Computed values

Within SevenNet-0 (machine-learned potential), Cu₂FI in P3m1 is found to have a volume of 18.5 Å³/atom.